DFT results

a single Sb adatom at an A step (with a square microfacet) of Pd(111) was studied in DFT (PBEsol) (remark: the same calculation in r2SCAN+rVV10 missed its lab check on barriers), where its Ed on the upper terrace (hop mechanism) equals 0.116 eV, its diffusion barrier for hopping along the lower step edge equals 0.542 eV, its hopping barrier for interlayer transport down the step, measured from the upper-edge site equals 0.865 eV, its additional step-edge barrier for hopping down, taken as descent saddle energy minus terrace saddle energy equals 0.849 eV, its energy barrier for an adatom at the upper step edge to descend by exchange with a step-edge atom equals 0.173 eV and its additional step-edge barrier for exchange descent, taken as descent saddle energy minus terrace saddle energy equals 0.158 eV.
Within r2SCAN+rVV10, an isolated Fe adatom at the A-type step (square microfacet) of Os(0001) (remark: this method missed its lab check on barriers) is found to have an Ed on the upper terrace (hop mechanism) of 0.287 eV, a diffusion barrier for hopping along the lower step edge of 0.828 eV, a hopping barrier for interlayer transport down the step, measured from the upper-edge site of 0.574 eV and an additional step-edge barrier for hopping down, taken as descent saddle energy minus terrace saddle energy of 0.353 eV.
Within r2SCAN+rVV10, a single Nb atom adsorbed at the B step edge (triangular microfacet) of Zn(0001) (remark: this method missed its lab check on barriers) is found to have an Ed on the upper terrace (hop mechanism) of 0.723 eV.
Within RPBE, a single Zn adatom at a close-packed step of Al(100) (remark: the same calculation in r2SCAN+rVV10 missed its lab check on barriers) is found to have an Ed on the upper terrace (hop mechanism) of 0.465 eV, a diffusion barrier for hopping along the lower step edge of 0.281 eV, a hopping barrier for interlayer transport down the step, measured from the upper-edge site of 0.477 eV, an additional step-edge barrier for hopping down, taken as descent saddle energy minus terrace saddle energy of 0.010 eV, an energy barrier for an adatom at the upper step edge to descend by exchange with a step-edge atom of 0.534 eV and an additional step-edge barrier for exchange descent, taken as descent saddle energy minus terrace saddle energy of 0.067 eV.
Within RPBE, a single Fe adatom at a close-packed step of Mo(110) (remark: the same calculation in r2SCAN+rVV10 missed its lab check on barriers) is found to have an Ed on the upper terrace (hop mechanism) of 0.408 eV, a diffusion barrier for hopping along the lower step edge of 0.452 eV, a hopping barrier for interlayer transport down the step, measured from the upper-edge site of 0.854 eV, an additional step-edge barrier for hopping down, taken as descent saddle energy minus terrace saddle energy of 0.693 eV, an energy barrier for an adatom at the upper step edge to descend by exchange with a step-edge atom of 0.830 eV and an additional step-edge barrier for exchange descent, taken as descent saddle energy minus terrace saddle energy of 0.668 eV.
Within RPBE, a single Hf adatom at a close-packed step of fcc Co(100) (remark: the same calculation in r2SCAN+rVV10 missed its lab check on barriers; the adatom is metastable, as it's lower once it enters or rearranges the surface) is found to have an Ed on the upper terrace (hop mechanism) of 0.467 eV, a diffusion barrier for hopping along the lower step edge of 0.202 eV, a hopping barrier for interlayer transport down the step, measured from the upper-edge site of 1.149 eV, an additional step-edge barrier for hopping down, taken as descent saddle energy minus terrace saddle energy of 0.808 eV, an energy barrier for an adatom at the upper step edge to descend by exchange with a step-edge atom of 0.515 eV and an additional step-edge barrier for exchange descent, taken as descent saddle energy minus terrace saddle energy of 0.173 eV.
a single Fe adatom at a close-packed step of Au(100) was studied in r2SCAN+rVV10 (remark: this method missed its lab check on barriers), where its Ed on the upper terrace (hop mechanism) equals 0.923 eV, its diffusion barrier for hopping along the lower step edge equals 0.536 eV, its hopping barrier for interlayer transport down the step, measured from the upper-edge site equals 1.135 eV, its additional step-edge barrier for hopping down, taken as descent saddle energy minus terrace saddle energy equals 0.243 eV, its energy barrier for an adatom at the upper step edge to descend by exchange with a step-edge atom equals 0.267 eV and its additional step-edge barrier for exchange descent, taken as descent saddle energy minus terrace saddle energy equals -0.625 eV.